{"formula": "RbCuUSe3", "sg": "Cmcm", "xc": "r2SCAN+rVV10", "hole mass (along c) [m_e]": 2.8, "hole mass (along a) [m_e]": 4.9, "hole mass (along b) [m_e]": 30}
{"formula": "K3Ac3NpS8", "sg": "R-3m", "xc": "r2SCAN+rVV10", "hole mass (in the ab plane) [m_e]": 5.2}
{"formula": "Cu₃Ca₂O₅", "sg": "Cmmm", "xc": "r2SCAN meta-GGA", "hole mass (along a) [m_e]": 0.33, "hole mass (along b) [m_e]": 1.1}
{"formula": "C₁₅H₁₁ClO", "sg": "P-1", "xc": "r2SCAN+rVV10", "hole mass (at 4° from b) [m_e]": 3.8, "hole mass (at 10° from the normal to the bc plane) [m_e]": 27}
{"formula": "UIn₃Y₃Se₈", "sg": "R-3m", "xc": "r2SCAN+rVV10", "hole mass (in the ab plane) [m_e]": 0.54, "hole mass (along c) [m_e]": 0.19}
{"formula": "AmGa₄La₃O₁₂", "sg": "Pm", "xc": "r2SCAN meta-GGA", "hole mass (at 20° from [10−1]) [m_e]": 35, "hole mass (along b) [m_e]": 45}
{"formula": "C₁₀H₉NO", "sg": "P2₁", "xc": "r2SCAN+rVV10", "hole mass (along b) [m_e]": 4.3, "hole mass (at 19° from c) [m_e]": 20, "hole mass (at 19° from the normal to the bc plane) [m_e]": 31}
{"formula": "KTm2Cu3Se5", "sg": "Cmcm", "xc": "r2SCAN meta-GGA", "hole mass (along a) [m_e]": 0.29, "hole mass (along c) [m_e]": 1.0, "hole mass (along b) [m_e]": 3.4}
{"formula": "KBa2Ta3O10", "sg": "P4/mmm", "xc": "r2SCAN meta-GGA", "hole mass (in the ab plane) [m_e]": 1.5}
{"formula": "LiPb2Br4Cl", "sg": "C2/m", "xc": "r2SCAN+rVV10", "hole mass (at 15° from the normal to the bc plane) [m_e]": 0.76, "hole mass (along b) [m_e]": 0.97, "hole mass (at 15° from c) [m_e]": 6.3}
{"formula": "delafossite AgAlO2", "sg": "R-3m", "xc": "r2SCAN meta-GGA", "hole mass (in the ab plane) [m_e]": 1.3, "hole mass (along c) [m_e]": 1.5}
{"formula": "CoMgTeO₆", "sg": "P312", "xc": "r2SCAN+U", "hole mass (in the ab plane) [m_e]": 5.6, "hole mass (along c) [m_e]": 2.6}